Simulation summary

Co(Me-amd)2 adsorbed on Co/Si-terminated CoSi(100) (Me-amd: N,N'-dimethylacetamidinate) was studied in optB88-vdW//rev-vdW-DF2 (remark: the same calculation in rev-vdW-DF2 missed its lab check), where its adsorption energy ΔE_ads (exothermic negative) equals -4.90 eV and its E_f (vs. Co(s), CH₄(g), NH₃(g), H₂(g)) equals 5.47 eV.
Ru(dmpd)2 adsorbed on Ru(10-11) (dmpd: 2,4-dimethylpentadienyl) was studied in detailed balance with unit sticking on optB88-vdW//rev-vdW-DF2 (remark: the same calculation in rev-vdW-DF2 missed its lab check on binding energies), where its base-10 logarithm of the desorption rate constant in s⁻¹ at 200 °C equals 3.7, its base-10 logarithm of the desorption rate constant in s⁻¹ at 300 °C equals 6.1 and its base-10 logarithm of the desorption rate constant in s⁻¹ at 400 °C equals 7.7.
A surface O atom (bonded to Ga, Zn and In; 2.6 Å below the adsorbate-free surface's top heavy atom) beside intact adsorbed RuCp2 on pristine surface of amorphous InGaZnO₄ (0.86 nm⁻² coverage) was studied in PBEsol ΔSCF on r2SCAN+rVV10 geometries (remark: its lab check passed, but had no case like this; one small patch, and a learned potential made the glass; a bond of the surface opens), where its oxygen 1s ionisation energy referred to the adsorbate-free surface's vacuum level after calibration against a single measured line equals 536.05 eV and its oxygen 1s core-electron binding energy shift (ΔCEBE) from the same level in the substrate equals -0.04 eV.
Within DFT-r2SCAN, SiGe (F-43m) at a substitutional B doping level of 7.3×10²⁰ cm⁻³ (Si-site dopant fraction x = 3.12%) (ordered alloy, neutral dopants in a periodic supercell, undoped r2SCAN lattice parameters, without SOC) (remark: the same calculation in HSE06 missed its lab check) is found to have a Drude effective mass for an equal density of holes in the rigid bands of the undoped host of 0.317 mₑ and an unscreened intraband plasma energy ħω_p of the dopant-free host with the Fermi level rigidly shifted to the same hole density of 1.78 eV.
Within r2SCAN+rVV10//rev-vdW-DF2, AlH₃Br(a) → AlH₃(a) + Br(a) on the W(110) facet (remark: this method puts whole depositions too far uphill) is found to have a Δ_rE for separately adsorbed species of -0.26 eV.
RuCp2 adsorbed on bare MgO(100) (0.71 intact molecules per nm²) was studied in RPBE-D3//r2SCAN+rVV10 (remark: not checked against measurements), where its adsorbate binding energy E_b (more negative = stronger binding) equals -0.83 eV.
Within ωB97M(2)//PBE0-D3(BJ), the gas-phase reaction MoO2Cl2(OH2) → MoO2Cl2 + H2O (remark: this method missed its lab check) is found to have a bond dissociation enthalpy at 298 K of 37.3 kJ mol⁻¹.
An O atom (bonded to 2 In and 1 Ga; 3.67 Å from the defect) at interstitial H (charge +1; as a hydroxyl; nearest metals Ga at 2.4 Å, In at 2.4 Å, Ga at 2.6 Å, Ga at 2.6 Å and In at 2.8 Å) in amorphous In-Ga-O with In:Ga = 2:1 was studied in LAK on r2SCAN geometries (remark: such values missed their lab check; a learned potential made the glass; includes a lasting rearrangement of the glass), where its oxygen-17 quadrupolar coupling C_Q equals 5.12 MHz.
Within optB88-vdW//rev-vdW-DF2, the reaction N2H4* → 2 NH2* on Ir(211) (remark: the same calculation in rev-vdW-DF2 missed its lab check) is found to have an energy barrier for the surface reaction from the adsorbed initial state of 0.16 eV and a saddle-point energy with respect to the gaseous reactant of -1.86 eV.
Within DD-RSH-CAM, Si(O) in monoclinic ZrO₂ [P2₁/c, monoclinic] (4e site, 3 Zr + 1 O neighbors, mean distance 2.21 Å) (remark: an unsure finite-size correction) is found to have a (+6/+4) thermodynamic transition level above the valence band edge of 3.78 eV and a (+6/+4) thermodynamic transition level below the conduction band edge of 2.51 eV.
The reaction Hf(NEtMe)4 → HfC12H32N4(H)* (in which the surface's O-H bond parts, with what it took from the surface in brackets; Hf(NEtMe)4 = tetrakis(ethylmethylamido)hafnium) at a full inhibitor layer of (dimethylamino)trimethylsilane (bound by SiMe3(NMe2) + H* → SiC3H9* + C2H7N; 2.5 per nm²) on amorphous HfO₂ with 6.7 OH/nm² (lateral cell area: 1.19 nm²) was studied in ωB97M-V//r2SCAN+rVV10 (remark: not checked against measurements; an unconfirmed saddle; one patch of a glass that a learned potential made), where its apparent activation energy relative to the separated reactants equals -0.42 eV, its energy barrier with respect to the adsorbed state equals 0.71 eV and its transition-state energy difference between the inhibited and uninhibited surfaces (inhibited − uninhibited, each at its best site) equals 1.23 eV.
F(O) in beta-Ga₂O₃ [C2/m, monoclinic] (charge state +1, at the O site coordinated by 3 Ga at 1.84–1.94 Å) was studied in DFT-r2SCAN (remark: such values missed their lab check), where its defect-induced change in the 1s binding energy of one oxygen atom 3.1 Å from the center of the defect (initial-state model, relative to the perfect crystal) equals 0.47 eV.